Simulation summary

Q: What does PET-OMat-S (machine-learned potential) give for Ca6HfS8 in Fm-3m?
A: The volume is 24.3 Å³ per atom.

Task: estimate the PET-OMAD-S (machine-learned potential) result for the scandium silicide ScSi in No. 62.
Answer: volume 17.6 Å³ per atom